{"compound": "a-SiC:H with 42 at.% H (modeled as Si40C44H60)", "system": "reaction Si-C + HBr → Si-Br + H-C of one molecule with one Si-C bond, at one 1.92 Å bond picked as typical, with the attacked Si bonded to 4 C, and the leaving C to 2 H and 2 Si at angles of 103°, 109° and 120° to the bond, at the transition state", "method": "r2SCAN+rVV10", "remark": "the glass is a bond-switching model; other bonds change too; the highest of 2 saddles; a higher saddle may lie on the way", "magnitude of the imaginary frequency with all other glass atoms fixed [cm-1]": 123, "Si–C distance (attacked atom to leaving atom) [Å]": 2.14, "Si···Br separation of the attacked centre and the guest molecule's Br [Å]": 3.45, "distance d(Br–H) between the molecule's Br and the H being transferred [Å]": 1.84, "interatomic distance between the departing C and the migrating H [Å]": 1.21}
{"compound": "a-SiOₓ (x = 1.5, Si44O66 model)", "system": "reaction Si-O + NH3 → Si-NH2 + H-O of one molecule with one Si-O bond, at one 1.63 Å bond picked for a low transition state, with the attacked Si bonded to 3 O and 1 Si, and the leaving O to 2 Si at an angle of 157° to the bond, at the transition state", "method": "r2SCAN+rVV10", "remark": "the glass is a bond-switching model; the highest of 2 saddles; a higher saddle may lie on the way", "magnitude of the imaginary frequency with all other glass atoms fixed [cm-1]": 37, "Si–O distance (attacked atom to leaving atom) [Å]": 2.66, "Si···N separation of the attacked centre and the guest molecule's N [Å]": 1.83, "distance d(N–H) between the molecule's N and the H being transferred [Å]": 1.06, "interatomic distance between the departing O and the migrating H [Å]": 1.59}
{"compound": "amorphous ZrSiO4", "system": "reaction Zr-O + NH3 → Zr-NH2 + H-O of one molecule with one Zr-O bond, at one 2.24 Å bond picked as typical, with the attacked Zr bonded to 6 O, and the leaving O to 1 Si and 2 Zr at angles of 106° and 129° to the bond, at the transition state", "method": "r2SCAN+rVV10", "remark": "a learned potential made the glass; other bonds change too; the attacked bond doesn't fully break", "magnitude of the imaginary frequency with all other glass atoms fixed [cm-1]": 577, "Zr–O distance (attacked atom to leaving atom) [Å]": 3.25, "Zr···N separation of the attacked centre and the guest molecule's N [Å]": 2.34, "distance d(N–H) between the molecule's N and the H being transferred [Å]": 1.73, "interatomic distance between the departing O and the migrating H [Å]": 0.98}
{"compound": "SiO2 in a low-density amorphous state", "system": "reaction Si-O + H2 → Si-H + H-O of one molecule with one Si-O bond, at one 1.62 Å bond picked for a low transition state, with the attacked Si bonded to 4 O, and the leaving O to 2 Si at an angle of 129° to the bond, at the transition state", "method": "r2SCAN+rVV10", "remark": "the glass is a bond-switching model", "magnitude of the imaginary frequency with all other glass atoms fixed [cm-1]": 1162, "Si–O distance (attacked atom to leaving atom) [Å]": 1.80, "Si–H distance (attacked atom to the molecule's attacking atom) [Å]": 1.64, "attacking hydrogen–transferred hydrogen separation [Å]": 1.17, "interatomic distance between the departing O and the migrating H [Å]": 1.13}
{"compound": "silicon-rich amorphous SiN:H containing 13 at.% hydrogen (modeled as Si52N56H16)", "system": "reaction Si-Si + NH3 → Si-NH2 + H-Si of one molecule with one Si-Si bond, at one 2.37 Å bond picked for a low product, with the attacked Si bonded to 3 N and 1 Si, and the leaving Si to 3 N and 1 Si at angles of 98°, 98° and 117° to the bond, at the transition state", "method": "r2SCAN+rVV10", "remark": "the glass is a bond-switching model; other bonds change too", "magnitude of the imaginary frequency with all other glass atoms fixed [cm-1]": 1434, "d(Si_attacked–Si_leaving) [Å]": 2.61, "Si···N separation of the attacked centre and the guest molecule's N [Å]": 2.38, "distance d(N–H) between the molecule's N and the H being transferred [Å]": 1.44, "interatomic distance between the departing Si and the migrating H [Å]": 2.10}
{"compound": "hydrogen-free silicon oxycarbide glass with 9 atomic percent carbon (simulated as Si42C10O64)", "system": "reaction Si-C + H2S → Si-SH + H-C of one molecule with one Si-C bond, at one 1.97 Å bond picked for a low product, with the attacked Si bonded to 3 O and 1 C, and the leaving C to 4 Si at angles of 100°, 110° and 111° to the bond, at the transition state", "method": "r2SCAN+rVV10", "remark": "the glass is a bond-switching model; the highest of 2 saddles", "magnitude of the imaginary frequency with all other glass atoms fixed [cm-1]": 249, "Si–C distance (attacked atom to leaving atom) [Å]": 2.29, "Si···S separation of the attacked centre and the guest molecule's S [Å]": 2.33, "distance d(S–H) between the molecule's S and the H being transferred [Å]": 1.80, "interatomic distance between the departing C and the migrating H [Å]": 3.18}
{"compound": "InGaZnO4 in non-crystalline form", "system": "reaction Zn-O + H2 → Zn-H + H-O of one molecule with one Zn-O bond, at one 1.99 Å bond picked as typical, with the attacked Zn bonded to 4 O, and the leaving O to 3 Zn and 1 In at angles of 107°, 108° and 126° to the bond, at the transition state", "method": "r2SCAN+rVV10", "remark": "a learned potential made the glass; other bonds change too; reducing the cations instead may be far more favourable", "magnitude of the imaginary frequency with all other glass atoms fixed [cm-1]": 665, "Zn–O distance (attacked atom to leaving atom) [Å]": 2.46, "Zn–H distance (attacked atom to the molecule's attacking atom) [Å]": 1.94, "attacking hydrogen–transferred hydrogen separation [Å]": 0.93, "interatomic distance between the departing O and the migrating H [Å]": 1.31}
{"compound": "GeSe in non-crystalline form", "system": "reaction Ge-Se + NH3 → Ge-NH2 + H-Se of one molecule with one Ge-Se bond, at one 2.4 Å bond picked as typical, with the attacked Ge bonded to 4 Se, and the leaving Se to 2 Ge at an angle of 98° to the bond, at the transition state", "method": "r2SCAN+rVV10", "remark": "a learned potential made the glass; a higher saddle may lie on the way", "magnitude of the imaginary frequency with all other glass atoms fixed [cm-1]": 477, "Ge–Se distance (attacked atom to leaving atom) [Å]": 3.52, "Ge···N separation of the attacked centre and the guest molecule's N [Å]": 1.88, "distance d(N–H) between the molecule's N and the H being transferred [Å]": 1.83, "interatomic distance between the departing Se and the migrating H [Å]": 1.50}
{"compound": "Nb2O5 in non-crystalline form", "system": "reaction Nb-O + NH3 → Nb-NH2 + H-O of one molecule with one Nb-O bond, at one 1.84 Å bond picked for a low transition state, with the attacked Nb bonded to 5 O, and the leaving O to 2 Nb at an angle of 132° to the bond, at the transition state", "method": "r2SCAN+rVV10", "remark": "a learned potential made the glass; other bonds change too", "magnitude of the imaginary frequency with all other glass atoms fixed [cm-1]": 778, "Nb–O distance (attacked atom to leaving atom) [Å]": 3.79, "Nb···N separation of the attacked centre and the guest molecule's N [Å]": 2.18, "distance d(N–H) between the molecule's N and the H being transferred [Å]": 1.40, "interatomic distance between the departing O and the migrating H [Å]": 1.11}